formula  symmetry  case  method  remark  result
ferroelectric orthorhombic HfO2  -  Sr_Hf-Y_Hf  HSE06  -  complex binding energy (energy released on pairing) for (Sr_Hf-Y_Hf)⁻¹ from Sr_Hf⁰ + Y_Hf⁻¹ 0.18 eV; complex binding energy (energy released on pairing) for (Sr_Hf-Y_Hf)⁻³ from Sr_Hf⁻² + Y_Hf⁻¹ -0.31 eV
corundum (Al2O3)  -  N_O-Cu_i  HSE06  -  complex binding energy (energy released on pairing) for EF at midgap 1.07 eV; complex binding energy (energy released on pairing) for neutral defects 5.84 eV
beta-Ga2O3  -  N_O-H_i  HSE06  N_O–H_i(+5) may not be converged  complex binding energy (energy released on pairing) for (N_O-H_i)⁺⁵ from N_O⁺⁴ + H_i⁺¹ -1.10 eV
InGaZnO4  P2/m  Al_Ga-N_O, ordered alloy structure  PBE0  Al_Ga–N_O(+5) may not be converged; N_O(+5) may not be converged  complex binding energy (energy released on pairing) for (Al_Ga-N_O)⁺⁵ from Al_Ga⁰ + N_O⁺⁵ -0.06 eV
monoclinic ZrO2  P21/c  F_O-F_i  HSE06  F_O–F_i can rearrange into a lower defect; the host may rearrange around F_i(0); F_i can rearrange into a lower defect  complex binding energy (energy released on pairing) for (F_O-F_i)⁺¹ from F_O⁺¹ + F_i⁰ 0.05 eV
low quartz (SiO2)  -  Ge_Si-Mg_Si  HSE06  the host may rearrange around Mg_Si(0)  complex binding energy (energy released on pairing) for neutral defects 0.23 eV